First-principles data

formula  theory  calculated energy gap [eV]  observed
LN-type O3SnZn  B1WC  2.94  band gap = 3.4 eV